According to r²SCAN, Ni3Sn (P63/mmc) (+1.6% biaxial strain in the (10-10) plane) has a lattice constant c of 4.275 Å, a density of 9.584 g/cm³, a mean distance to the nearest neighbour of 2.528 Å, a shortest distance from Sn to its first shell of neighbours of 2.607 Å, a longest distance from Sn to its first shell of neighbours of 2.665 Å and a strain normal to the (10-10) plane of -1.287 %. Measurements on unstrained Ni3Sn (D0_19, P63/mmc) find a = 5.28, c = 4.23 Å (below 900 C form).